Computed values

compound  space group  case  theory  remark  result
polar orthorhombic (Pca21) ZrO2 with Ce on 25% of the cation sites  -  stress-free, one quasi-random Zr24Ce8O64 cell, uniform polarization reversal through the tetragonal structure  HSE06 on r2SCAN+rVV10 geometries  the polar phase is strongly distorted  computed band gap Eg (at the transition state) 3.83 eV
S_Ti in TiSi2(111) (C54 phase, Si-terminated, site depth 4.7 Å)  -  unit cell with a < b < c, S leaves the site during geometry optimization  RPBE on rescaled rev-vdW-DF2 geometries  the same calculation in rev-vdW-DF2 missed its lab check on pure metals; the clean surface is partly reconstructed  reaction energy for substituting S for Ti, consuming H2S(g) and releasing H2(g) and Ti(s) 4.21 eV
the gas-phase dissociative ionization e⁻ + Mg(NH2)(NEtMe) → Mg(NEtMe)⁺ (rearranged) + NH2 + 2 e⁻  -  -  B2GP-PLYP-D3(BJ)//ωB97X-D3(BJ)  not checked against measurements  thermodynamic threshold energy at 0 K 10.20 eV
amorphous SiO2 with 4.1×10¹⁴ OH/cm²  -  bis(ethylcyclopentadienyl)ruthenium adsorbed on a full inhibitor layer of butyltrihydroxysilane (bound by Si(nBu)(OH)3 + H* → SiC4H11O2* + H2O; 2.8 per nm²), less one molecule per cell,, slab cell with a surface area of 1.45 nm²  rev-vdW-DF2//r2SCAN+rVV10  not checked against measurements; one patch of a glass that a learned potential made; the slab has a lower form  non-dissociative adsorption energy (negative if bound) -0.98 eV
hydroxylated ZrO2(-111) in the monoclinic phase, with 4.5 bridging OH/nm²  -  MoO2Cl2 adsorbed on a full inhibitor layer of acetic acid (bound by AcOH + OH* → C2H3O2* + H2O; 4.5 per nm²), slab cell with a surface area of 1.33 nm²  r2SCAN+rVV10  -  shortest adsorbate–surface O–Zr distance (O of the adsorbate, Zr of the surface) 2.34 angstrom; shortest adsorbate–surface Cl–Zr distance (Cl of the adsorbate, Zr of the surface) 2.65 angstrom; shortest adsorbate–surface Mo–O distance (Mo of the adsorbate, O of the surface) 1.94 angstrom; precursor Mo height relative to the top of the undisturbed layer (highest heavy atom) -1.3 angstrom; total Bader charge of the adsorbed molecule -0.27 e
Mo1 Si2  I4/mmm  (110) surface, C11b-type, relaxed 1×1 slab of thickness 15.8 Å, cleaved between layers 2.26 Å apart, each face terminated by Mo and Si, Si site at a depth of 2.23 Å from the outermost atom  r2SCAN  -  z − z_bulk (z along the outward surface normal) 0.02 angstrom; in-plane displacement from the bulk position 0.00 angstrom; Bader charge -0.03 e; d_min(Si-Mo) 2.508 angstrom
reactant complex of the gas-phase ligand exchange Ru(CH3)Cp(CO)2 + AlH3 → RuHCp(CO)2 + AlH2(CH3)  -  spin multiplicity 1  ωB97X-D3(BJ)  -  distance between the Al and C atoms that become bonded in the reaction 2.52 angstrom; Al-C Mayer bond order (bond formed by the reaction) 0.21
Si(100)-2×1 with the dangling bond of every dimer atom saturated by one Cl  -  etch step (*Si)2(*SiCl)SiCl + MeOH(g) → (*Si)2(*SiCl)Si(OCH3) + HCl(g) (MeOH replacing Cl), 1.18 nm² slab model  r2SCAN+rVV10  this method missed its lab check on barriers  E(TS) − E(adsorbed reactants) 0.58 eV; relative TS energy (separated reactants = 0) 0.38 eV; energy barrier for the back reaction from the adsorbed product complex 0.35 eV; overall energy barrier (largest increase from any state to a subsequent one, including desorption) 0.58 eV
low-density non-crystalline InGaZnO4 (mass density 5.24 g/cm³)  -  O atom (bonded to 2 Ga and 1 Zn; 3.81 Å from the defect) at interstitial H (charge +1; as a hydroxyl; nearest metals Ga at 2.4 Å, Ga at 2.5 Å, Zn at 2.9 Å, Zn at 3.1 Å and Ga at 3.2 Å)  HSE06 on r2SCAN geometries  such values missed their lab check; a learned potential made the glass  C_Q(¹⁷O) 5.65 MHz
Si1 Ti1  Pnma  freestanding [001]-oriented nanowire, 0.82 nm in diameter,, 18-atom Ti9Si9 repeat unit  RPBE on rescaled r2SCAN geometries  this method missed its lab check on elements' work functions  work function 4.03 eV
hydroxylated rutile SnO2(110), with 4.7 terminal OH and 4.7 bridging OH per nm², after replacing 7.0 OH per nm² by Cl  -  1.29 nm² cell  rev-vdW-DF2//r2SCAN+rVV10  sensitive to the slab's thickness  vacuum level offset between the modified and unmodified surfaces (modified minus unmodified), referenced to the bulk-like region of the slab 1.02 eV
glassy Ga2O3  -  Ga atom (neighbours O at 1.89, 1.89, 1.98 and 2.09 Å; H at 1.60 Å; nearest metal Ga at 2.85 Å; 1.6 Å from the defect) at an O vacancy holding one H (charge -1; as H on metal; the missing O was bonded to 3 Ga; nearest metals Ga at 1.7 Å, Ga at 1.8 Å, Ga at 2.5 Å, Ga at 3.0 Å and Ga at 3.7 Å)  LAK ΔSCF on r2SCAN geometries  not checked against measurements; a learned potential made the glass; metals trap two of the electrons, and in HSE06 such forms are almost never as stable as charge +1; without the cell's charged background, about 0.2 eV higher per unit of positive charge  Ga 2p core-level binding energy shift relative to the Ga average in the defect-free film -0.16 eV
a-Si2N2O surface with 1.7 NH2 nm⁻², 3.4 OH nm⁻² and 3.4 NH nm⁻²  -  reaction N-H* + Si2H6 → N-SiH2(SiH3)* + H2, 10 Pa gas pressure, 1.18 nm² cell  transition-state theory on rev-vdW-DF2//r2SCAN+rVV10  this method missed its lab check on sticking probabilities; its edge-sharing tetrahedra may be unusually reactive; one patch of a glass that a learned potential made; the slab has a lower form; with estimated vibrations  log10(k/s⁻¹) from the adsorbed state at 250 °C -2.6
beta-Si3N4  P63/m  silicon vacancy (V_{Si}), lowest-energy structure taken separately for each charge  r2SCAN  the supercell may bias an open shell's anisotropy; not checked against measurements  dE_f/dε_∥ ((001) biaxial strain, tension positive, charge state -1, EF = E_VBM) 74 meV/%; strain derivative of the defect formation energy for uniaxial stress along [100] (tensile strain positive), charge state -1, EF at the VBM, minimum over defect orientations -55 meV/%; maximum strain derivative of the defect formation energy over orientations, uniaxial tension along [100], charge state -1, Fermi level at the VBM 104 meV/%
prereaction complex for the ligand exchange MoOCl3(g) + SiH2I2(g) → MoOCl2I(g) + SiH2ClI(g)  -  spin-1/2 state  r2SCAN-D4//ωB97X-D3(BJ)  not checked against measurements  enthalpy relative to the separated reactants at 298 K -26.9 kJ/mol
aqueous cleavage of the In-O bond of In(OH)2(H2O)-OSn(OH)3 (a cluster model of an oxide of In, Ga, Zn or Sn, such as IGZO or ITO) by H3PO4  -  with 3 extra explicit water molecules and 1 M etchant, route where the new group first attaches to the metal  r2SCAN-D4/SMD//B3LYP-D4  this method missed its lab check; includes the metal's uptake of water; the metal may hold too few waters; forms with a further bridge, which can be much lower, were left out  free energy of the pre-reaction complex with respect to the isolated reactants at 25 °C -93.4 kJ/mol; free energy at 25 °C of the intermediate with the bond unbroken and a new non-aqua ligand on the metal centre, relative to the isolated reactants -140.1 kJ/mol; Gibbs energy of the In–O cleavage transition state (TS2) at 25 °C measured from the reactants at infinite separation -101.2 kJ/mol; G(product complex) − G(separated reactants) at 25 °C -105.4 kJ/mol
initially clean m-HfO2(-111) after O → 2 Cl exchange at 0.8 O sites per nm²  -  A = 1.31 nm² per surface cell  r2SCAN+rVV10  from a provisional projection  pre-modification mean ICOHP of the back bonds to O that survive, at surface Hf that becomes bonded to 1 added Cl -4.36 eV; avg. ICOHP (Hf–O back bonds, intact), after modification, surface Hf bound to 1 added Cl -4.42 eV
amorphous Na2Si2O5  -  reaction Na-O + H2O → Na-OH + H-O of one molecule with one Na-O bond, at one 2.23 Å bond picked as typical, with the attacked Na bonded to 5 O, and the leaving O to 1 Si and 3 Na at angles of 97°, 97° and 134° to the bond  r2SCAN+rVV10  a learned potential made the glass; other bonds change too; the attacked bond doesn't fully break  ZPE correction to the barrier measured from the separated reactants (free gas and empty glass) 0.07 eV; ZPE correction to the reaction energy (from the gas-phase molecule and pristine glass) 0.07 eV
B(ads) on the Mo (110) facet  -  most favorable site, 1.8 B atoms nm⁻²  rev-vdW-DF2  -  maximal displacement magnitude among host atoms 0.13 angstrom; host deformation energy 0.21 eV
aqueous cleavage of the Si-O bond of C6H18O3Si3 (SMILES C[Si]1(C)O[Si](C)(C)[O:2][Si:1](C)(C)O1, between its mapped atoms) by acid hydrolysis with H3O⁺  -  3 additional explicit water molecules, 1 M etchant, associative mechanism  ωB97M-V/SMD//B3LYP-D4  this method missed its lab check; probably too high, as the hydronium must stay beside the bond  Gibbs energy of activation at 25 °C taken as the largest increase from the reactants or any preceding minimum 90.7 kJ/mol; log10 of the Eyring rate constant per bond (s⁻¹) at 25 °C and 1 M etchant -3.1; common logarithm of the per-bond second-order rate constant k2 in L mol⁻¹ s⁻¹ (Eyring theory, 25 °C, infinite dilution) -3.1
cristobalite-like GeSe2  I-42d  interstitial B  HSE06  a lower state may be missing; the guest may have taken a host atom's site; a charge may not be stable; the host's gap may be too narrow; this method missed its lab check  charge-state transition level (+/0) referenced to the VBM 1.15 eV; charge-state transition level (+/0) under the CBM 1.34 eV
reaction star-C4* → CCC* + C* on Al-terminated θ-CuAl2(001)  -  star-C4: three bare carbon atoms around a fourth  optB88-vdW//rev-vdW-DF2  the same calculation in rev-vdW-DF2 missed its lab check; the surface itself rearranges  forward activation barrier from the adsorbed reactant 0.57 eV
bare Pnma-NiSi(010) (shortest cell edge along b)  -  F atom (bonded to C; one of 3 alike) of intact adsorbed CF3COOH, surface coverage 0.89 nm⁻²  RPBE ΔSCF on r2SCAN+rVV10 geometries  its lab check passed, but had no case like this; the thin slab distorts; the surface is metastable, as it has a lower form; at best metastable, as a reacted form is lower  F 1s core-level binding energy (CLBE, Fermi-level reference, aligned to one measured peak) 687.68 eV
amorphous GeS2  -  reaction Ge-S + H2O → Ge-OH + H-S of one molecule with one Ge-S bond, at one 2.14 Å bond picked for a low transition state and for a low product, with the attacked Ge bonded to 3 S, and the leaving S to 2 Ge at an angle of 100° to the bond  r2SCAN+rVV10  a learned potential made the glass; the attacked bond doesn't fully break  computed E_LUMO − E_HOMO at Γ for the TS cell 1.76 eV; computed Eg (supercell, Γ, product state) 1.81 eV
an O vacancy holding one H in amorphous Ga-Zn oxide (Ga:Zn = 5:1)  -  mean over sites  HSE06  a learned potential made the glass; not checked against measurements  ΔE‡ of the lowest-barrier hop from H on metal to hydroxyl, defect charge +1 1.25 eV; Ea,min of a single metal-to-metal H hop, q = +1 1.54 eV
Al3O3N with an amorphous structure  -  one Ar atom, at one supercell's bottleneck, ringed by 6 Al, 1 N and 5 O atoms and centred 1.33 Å from the nearest atom of the empty host, with a closest Ar–O contact of 2.58 Å  r2SCAN on r2SCAN+rVV10 geometries  not checked against measurements; a learned potential made the glass; bonds of the glass change; a lower path may be missing  activation energy of permeability (peak of the lowest-barrier path across the glass, gas-phase reference) 6.22 eV; energy barrier for diffusion along the easiest path through the glass (highest point minus lowest-energy site) 3.64 eV
Rh  Fm-3m  open [11-2] step on the (111) surface, unreconstructed monatomic step, vicinal (354) surface, terrace width 10.7 Å, Rh atom with coordination number 10 (cutoff 3.20 Å)  PBEsol  -  displacement Δz from the ideal bulk site along the outward normal of the vicinal surface 0.03 angstrom; average relative bond-length change Δd/d_bulk -0.2 %; occupied d-band center relative to the Fermi level -2.71 eV
4H-SiC  -  vacancy-mediated sulfur diffusion on the silicon sublattice, path: the lowest for long-range travel within one plane, charge -2  HSE06  a rival form or path lies close; not checked against measurements  migration volume (positive if pressure raises the barrier) 0.9 Å^3; ∂Em/∂ε_biax in the (001) plane, tensile strain positive -55 meV/%; minimum strain derivative of the migration barrier over orientations, uniaxial stress along [100] (tensile strain positive) -78 meV/%; highest change in migration barrier per unit tensile strain over all orientations, uniaxial stress along [100] 63 meV/%
1T-HfS2  P-3m1  gallium incorporated on the hafnium sublattice (Ga_{Hf})  r2SCAN+rVV10 with HSE06 band edges  a further charge may be stable; this method missed its lab check  most positive thermodynamically stable charge state 1 e; q_min (lowest stable charge state) -1 e
Ag  -  hydrogen diffusing interstitially, path: the lowest for long-range travel  PBEsol  -  Em 0.24 eV
Ru(0001) surface with a 1/4 ML p(2×2) oxygen adlayer in hcp hollow sites  -  surface Ru atom (bonded to H and 9 Ru; 1.2 Å below the adsorbate-free surface's top heavy atom) beside the adsorbed product of the step H2O → OH* + H* (H2O dissociates at a bond to H), surface coverage 0.99 nm⁻²  r2SCAN ΔSCF on r2SCAN+rVV10 geometries  the product may have lower forms  Ru 3d5/2 core-level binding energy (CLBE, Fermi-level reference, aligned to one measured peak) 279.53 eV; Ru 3d5/2 chemical shift referenced to the substrate's own Ru 3d5/2 line -0.47 eV; Ru 3d5/2 initial-state shift vs. the substrate line -0.39 eV; final-state contribution to the Ru 3d5/2 core-level shift relative to the substrate peak -0.08 eV
gas-phase reaction ZrCp(NMe2)3 + NH3 → ZrCp(NH2)(NMe2)2 + HNMe2  -  -  transition-state theory on PBE0-D3(BJ)  not checked against measurements; the barrier from the reactants' complex may be much higher  log10 of the pseudo-first-order rate coefficient (s⁻¹) at 200 °C under 100 Pa of the co-reactant -1.1; log10 of the pseudo-first-order rate coefficient (s⁻¹) at 300 °C under 100 Pa of the co-reactant -0.6; log10 of the pseudo-first-order rate coefficient (s⁻¹) at 400 °C under 100 Pa of the co-reactant -0.2